r2SCAN+rVV10 gives S2Sc2Te (Immm) an electrons' least distance to the next band, among the states near their edge of 0.42 eV, an electron mass in the lightest direction of 0.45 mₑ, an electron mass in the heaviest direction of 1.02 mₑ, a distance from the electrons' edge to the other spin's of 0.00 eV, an electrons' distance to the next band at their edge of 0.85 eV and a holes' least distance to the next band, among the states near their edge of 0.42 eV.
r2SCAN+rVV10 predicts that ordered Mg0.5Zn0.5Se (P-4m2) has an electrons' least distance to the next band, among the states near their edge of 0.99 eV, an electron mass in the lightest direction of 0.17 mₑ, an electron mass in the heaviest direction of 0.19 mₑ, a distance from the electrons' edge to the other spin's of 0.00 eV, an electrons' distance to the next band at their edge of 1.06 eV and a holes' least distance to the next band, among the states near their edge of 0.00 eV.
r2SCAN meta-GGA gives MgCdO2 (P3m1) (remark: or more) an electrons' least distance to the next band, among the states near their edge of 5.00 eV and an electrons' distance to the next band at their edge of 5.00 eV.
r2SCAN+rVV10 predicts that C2LaLiN4 (P21/m) has an electrons' least distance to the next band, among the states near their edge of 0.10 eV, an electron mass in the lightest direction of 1.58 mₑ, an electron mass in the heaviest direction of 13.04 mₑ, a distance from the electrons' edge to the other spin's of 0.00 eV, an electrons' distance to the next band at their edge of 0.32 eV and a holes' least distance to the next band, among the states near their edge of 0.13 eV.
r2SCAN+rVV10 predicts that CaCdSe2 (P-4m2) has an electrons' least distance to the next band, among the states near their edge of 1.39 eV, an electron mass in the lightest direction of 0.21 mₑ, an electron mass in the heaviest direction of 0.26 mₑ, a distance from the electrons' edge to the other spin's of 0.00 eV, an electrons' distance to the next band at their edge of 1.45 eV and a holes' least distance to the next band, among the states near their edge of 0.00 eV.
r2SCAN+rVV10 gives LaGeS3 (P21/c) an electrons' least distance to the next band, among the states near their edge of 0.06 eV, an electron mass in the lightest direction of 0.64 mₑ, an electron mass in the heaviest direction of 5.96 mₑ, a distance from the electrons' edge to the other spin's of 0.00 eV, an electrons' distance to the next band at their edge of 0.24 eV and a holes' least distance to the next band, among the states near their edge of 0.28 eV.
r2SCAN+rVV10 predicts that ordered Mg0.5Hg0.25Cd0.25Se (I-42m) has an electrons' least distance to the next band, among the states near their edge of 2.14 eV, an electron mass in the lightest direction of 0.15 mₑ, an electron mass in the heaviest direction of 0.18 mₑ, a distance from the electrons' edge to the other spin's of 0.00 eV, an electrons' distance to the next band at their edge of 2.21 eV and a holes' least distance to the next band, among the states near their edge of 0.00 eV.
r2SCAN+rVV10 gives MgO (Fm-3m) (remark: or more) an electrons' least distance to the next band, among the states near their edge of 5.00 eV and an electrons' distance to the next band at their edge of 5.00 eV.
r2SCAN+rVV10 predicts that CuRbS4Y2 (Cmcm) has an electrons' least distance to the next band, among the states near their edge of 0.00 eV, an electron mass in the lightest direction of 0.33 mₑ, an electron mass in the heaviest direction of 2.29 mₑ, a distance from the electrons' edge to the other spin's of 0.00 eV, an electrons' distance to the next band at their edge of 0.19 eV and a holes' least distance to the next band, among the states near their edge of 0.06 eV.
r2SCAN+U+rVV10 gives wolframite-type MnMoO4 (P2/c) an electrons' least distance to the next band, among the states near their edge of 0.06 eV, an electron mass in the lightest direction of 1.47 mₑ, an electron mass in the heaviest direction of 9.28 mₑ, a distance from the electrons' edge to the other spin's of 0.00 eV, an electrons' distance to the next band at their edge of 0.21 eV and a holes' least distance to the next band, among the states near their edge of 0.00 eV.
r2SCAN+rVV10 predicts that BeCd3Se4 (I-42m) has an electrons' least distance to the next band, among the states near their edge of 1.64 eV, an electron mass in the lightest direction of 0.14 mₑ, an electron mass in the heaviest direction of 0.15 mₑ, a distance from the electrons' edge to the other spin's of 0.00 eV, an electrons' distance to the next band at their edge of 1.71 eV and a holes' least distance to the next band, among the states near their edge of 0.00 eV.
r2SCAN+rVV10 gives CuKNd2S4 (Cmcm) an electrons' least distance to the next band, among the states near their edge of 0.00 eV, an electron mass in the lightest direction of 0.31 mₑ, an electron mass in the heaviest direction of 2.43 mₑ, a distance from the electrons' edge to the other spin's of 0.00 eV, an electrons' distance to the next band at their edge of 0.17 eV and a holes' least distance to the next band, among the states near their edge of 0.03 eV.
r2SCAN+rVV10 predicts that S3SrTe (Pna21) has an electrons' least distance to the next band, among the states near their edge of 0.04 eV, an electron mass in the lightest direction of 0.50 mₑ, an electron mass in the heaviest direction of 2.01 mₑ, a distance from the electrons' edge to the other spin's of 0.00 eV, an electrons' distance to the next band at their edge of 0.12 eV and a holes' least distance to the next band, among the states near their edge of 0.34 eV.
r2SCAN+rVV10 predicts that SSeSn (P21/c) has an electrons' least distance to the next band, among the states near their edge of 0.49 eV, an electron mass in the lightest direction of 0.25 mₑ, an electron mass in the heaviest direction of 0.34 mₑ, a distance from the electrons' edge to the other spin's of 0.00 eV, an electrons' distance to the next band at their edge of 0.59 eV and a holes' least distance to the next band, among the states near their edge of 0.09 eV.
r2SCAN+rVV10 gives CsLaS3Zn (Cmcm) an electrons' least distance to the next band, among the states near their edge of 0.09 eV, an electron mass in the lightest direction of 0.36 mₑ, an electron mass in the heaviest direction of 6.21 mₑ, a distance from the electrons' edge to the other spin's of 0.00 eV, an electrons' distance to the next band at their edge of 0.47 eV and a holes' least distance to the next band, among the states near their edge of 0.00 eV.
r2SCAN+U+rVV10 gives MgMo2O4 (Fd-3m) an electrons' least distance to the next band, among the states near their edge of 0.27 eV, an electron mass in the lightest direction of 0.55 mₑ, an electron mass in the heaviest direction of 0.55 mₑ, a distance from the electrons' edge to the other spin's of 0.00 eV, an electrons' distance to the next band at their edge of 0.40 eV and a holes' least distance to the next band, among the states near their edge of 0.10 eV.
r2SCAN+rVV10 gives In2TeS4 (I4/m) an electrons' least distance to the next band, among the states near their edge of 0.93 eV, an electron mass in the lightest direction of 0.31 mₑ, an electron mass in the heaviest direction of 0.33 mₑ, a distance from the electrons' edge to the other spin's of 0.00 eV, an electrons' distance to the next band at their edge of 1.13 eV and a holes' least distance to the next band, among the states near their edge of 0.36 eV.
r2SCAN+rVV10 predicts that RbY2AgS4 (Cmcm) has an electrons' least distance to the next band, among the states near their edge of 0.00 eV, an electron mass in the lightest direction of 0.37 mₑ, an electron mass in the heaviest direction of 6.96 mₑ, a distance from the electrons' edge to the other spin's of 0.00 eV, an electrons' distance to the next band at their edge of 0.08 eV and a holes' least distance to the next band, among the states near their edge of 0.13 eV.
r2SCAN+rVV10 gives GeLiSbSe3 (P21/c) an electrons' least distance to the next band, among the states near their edge of 0.23 eV, an electron mass in the lightest direction of 0.21 mₑ, an electron mass in the heaviest direction of 0.84 mₑ, a distance from the electrons' edge to the other spin's of 0.00 eV, an electrons' distance to the next band at their edge of 0.42 eV and a holes' least distance to the next band, among the states near their edge of 0.06 eV.